{"formula": "Ti₃Ga₂N", "sg": "P4₁32", "xc": "r2SCAN", "lattice constant a [Å]": 6.835, "density [g/cm³]": 6.180, "mean distance to the nearest neighbour [Å]": 2.261, "shortest distance between two atoms [Å]": 2.129}
{"formula": "HfNi₂Si₂", "sg": "I4/mmm", "case": "manganese dopant on a silicon site, 1 in 10", "xc": "r2SCAN", "lattice constant a [Å]": 3.729, "lattice constant c [Å]": 9.698, "mean distance from the doped site to its 5 nearest neighbours [Å]": 2.328, "change in volume per atom [%]": 1.040}
{"formula": "TiNb₂TaC₄", "sg": "P4/mmm", "case": "tungsten dopant on a titanium site, 25% W", "xc": "r2SCAN", "lattice constant a [Å]": 4.443, "lattice constant c [Å]": 4.444, "mean distance from the doped site to its 6 nearest neighbours [Å]": 2.237, "change in volume per atom [%]": 0.064}
{"formula": "cubic BaSnO3", "sg": "Pm-3m", "case": "Si substituting for Sn, 12.5% Si", "xc": "HSE06", "lattice constant a [Å]": 4.080, "mean distance from the doped site to its 6 nearest neighbours [Å]": 1.881, "change in volume per atom [%]": -2.999}
{"formula": "Mg4S2SeTe", "sg": "P4mm", "xc": "r2SCAN", "lattice constant a [Å]": 3.866, "lattice constant c [Å]": 11.14, "density [g/cm³]": 3.671, "mean distance to the nearest neighbour [Å]": 2.565, "mean distance from Mg to its 6 nearest neighbours [Å]": 2.758}
{"formula": "BaTiS₄", "sg": "C2/c", "xc": "PBEsol", "lattice constant a [Å]": 6.926, "lattice constant b [Å]": 16.66, "lattice constant c [Å]": 5.586, "density [g/cm³]": 3.245, "mean distance to the nearest neighbour [Å]": 2.319, "β of the conventional cell [°]": 95.56}
{"formula": "SnSi₆", "sg": "C2/m", "xc": "r2SCAN", "lattice constant a [Å]": 17.26, "lattice constant b [Å]": 3.955, "lattice constant c [Å]": 9.705}
{"formula": "In₄Ga₄P₃As₅", "sg": "Pm", "xc": "r2SCAN", "lattice constant a [Å]": 9.751, "lattice constant b [Å]": 4.080, "lattice constant c [Å]": 9.847}
{"formula": "BaSrBiSbO₆", "sg": "R3", "xc": "r2SCAN", "lattice constant a [Å]": 6.049, "lattice constant c [Å]": 14.47}
{"formula": "C15 TaV₂", "sg": "Fd3̄m", "case": "scandium dopant on a tantalum site, 25% Sc", "xc": "PBEsol", "lattice constant a [Å]": 7.102, "mean distance from the doped site to its 16 nearest neighbours [Å]": 3.005, "change in volume per atom [%]": 2.185}
{"formula": "TlSe-type InGaTe2", "sg": "I4/mcm", "case": "Pd substituting for In, 12.5% Pd", "xc": "r2SCAN", "lattice constant a [Å]": 8.396, "lattice constant c [Å]": 6.765, "mean distance from the doped site to its 10 nearest neighbours [Å]": 3.366, "change in volume per atom [%]": -3.616}
{"formula": "Mg4Zn4S7Se", "sg": "Pm", "xc": "HSE06", "lattice constant a [Å]": 6.839, "lattice constant b [Å]": 3.944, "lattice constant c [Å]": 12.88}
{"formula": "MnFePt₂Ni₂", "sg": "P1", "case": "cobalt dopant on a nickel site, 1 in 8", "xc": "PBEsol", "lattice constant a [Å]": 2.657, "lattice constant b [Å]": 4.418, "lattice constant c [Å]": 6.340, "mean distance from the doped site to its 12 nearest neighbours [Å]": 2.605, "change in volume per atom [%]": -0.085}
{"formula": "TlGaO2", "sg": "C2/m", "case": "Si substituting for Ga, 1 in 6", "xc": "r2SCAN", "lattice constant a [Å]": 10.36, "lattice constant b [Å]": 3.315, "lattice constant c [Å]": 8.524, "mean distance from the doped site to its 5 nearest neighbours [Å]": 1.748, "change in volume per atom [%]": -5.760}
{"formula": "Ca₂Au₃Zn₄Sn", "sg": "P4̄m2", "xc": "r2SCAN", "lattice constant a [Å]": 4.296, "lattice constant c [Å]": 11.12}
{"formula": "scheelite-type CaMoO₄", "sg": "I4₁/a", "case": "erbium dopant on a molybdenum site, 1 in 8", "xc": "PBEsol", "lattice constant a [Å]": 5.242, "lattice constant c [Å]": 11.25, "mean distance from the doped site to its 4 nearest neighbours [Å]": 2.042, "change in volume per atom [%]": 0.940}
{"formula": "ZrNi₃Ge₂", "sg": "P6₃/mmc", "xc": "r2SCAN", "lattice constant a [Å]": 3.958, "lattice constant c [Å]": 12.17}
{"formula": "Ga2Te5", "sg": "Cmc21", "xc": "r2SCAN+rVV10", "lattice constant a [Å]": 4.172, "lattice constant b [Å]": 16.07, "lattice constant c [Å]": 13.53, "density [g/cm³]": 5.689, "mean distance to the nearest neighbour [Å]": 2.669, "mean distance from Ga to its 4 nearest neighbours [Å]": 2.659, "experiment": "Ga2Te5 (tetragonal, I4/m): density = 5.85 g/cm³ (single crystal, directly measured density)"}
{"formula": "Ta₃Mo₃Al₂C₄", "sg": "P3̄m1", "xc": "r2SCAN", "lattice constant a [Å]": 3.070, "lattice constant c [Å]": 18.82}
{"formula": "Rb₂VAs₂", "sg": "Ibam", "case": "niobium dopant on a vanadium site, 1 in 6", "xc": "r2SCAN", "lattice constant a [Å]": 7.525, "lattice constant b [Å]": 13.94, "lattice constant c [Å]": 6.334, "mean distance from the doped site to its 4 nearest neighbours [Å]": 2.493, "change in volume per atom [%]": 1.178}
{"formula": "BeHgS₂", "sg": "P4̄m2", "case": "indium dopant on a mercury site, 1 in 8", "xc": "r2SCAN", "lattice constant a [Å]": 3.702, "lattice constant c [Å]": 5.740, "mean distance from the doped site to its 4 nearest neighbours [Å]": 2.502, "change in volume per atom [%]": 0.937}
{"formula": "V₃Mn₄Si", "sg": "R3̄m", "case": "arsenic dopant on a silicon site, 1 in 4", "xc": "r2SCAN", "remark": "doubtful", "lattice constant a [Å]": 4.014, "lattice constant c [Å]": 19.89, "mean distance from the doped site to its 14 nearest neighbours [Å]": 2.635, "change in volume per atom [%]": 0.000}
{"formula": "Au3Cu", "sg": "Pmmm", "xc": "r2SCAN", "lattice constant a [Å]": 2.861, "lattice constant b [Å]": 2.927, "lattice constant c [Å]": 7.674, "density [g/cm³]": 16.91, "mean distance to the nearest neighbour [Å]": 2.723, "shortest distance between two atoms [Å]": 2.676}
{"formula": "CaZn3Ga", "sg": "I4mm", "case": "Li substituting for Ga, 1 in 5", "xc": "r2SCAN", "lattice constant a [Å]": 4.177, "lattice constant c [Å]": 10.73, "mean distance from the doped site to its 5 nearest neighbours [Å]": 2.545, "change in volume per atom [%]": 0.400}